First-principles data

With r2SCAN meta-GGA, we obtain for Sc4TaN5 (Immm, No. 71) a ρph(300 K) along the best-conducting direction (r2SCAN) of 30.18 μΩ cm. With r²SCAN+rVV10, we obtain for chalcopyrite AgGaSe2 (I-42d, No. 122) a κL along a at 300 K (BTE, r2SCAN) of 0.70 W/m·K, a κph(300 K) parallel to b from the Peierls–Boltzmann equation at the r²SCAN level of 0.70 W/m·K, a c-axis lattice thermal conductivity at 300 K from the Boltzmann transport equation with r2SCAN of 0.61 W/m·K, a r2SCAN BTE mean free path Λ50 at 50% thermal conductivity accumulation at 300 K of 4.1 nm, a lattice contribution to the thermal conductivity at 300 K (directional average, single isotope per element, r2SCAN + BTE) of 0.67 W/m·K and a 4ph scattering rate Γ_4ph normalised by the total rate for heat-carrying modes at 300 K (BTE with r2SCAN force constants) of 33.0 %. As measured, it has a thermal conductivity of 1.1 W/(m K) (single crystal, in the basal plane) and a thermal conductivity of 1 W/(m K) (single crystal, along c). With fully quasi-harmonic phonons in HSE06 (with r²SCAN's k-mesh correction), we obtain for Ti2GeC MAX phase an αV/3 (300 K, full QHA, HSE06) of 8.0 ×10⁻⁶ K⁻¹. Experiment gives it a linear thermal expansion coefficient of 10.3 10⁻⁶/K (211 MAX phase, along a, high-temperature diffraction). Calculations on Mg3TeO6 (R-3, No. 148) with r2SCAN meta-GGA yield an electronic contribution to the dielectric constant from r2SCAN of 3.12.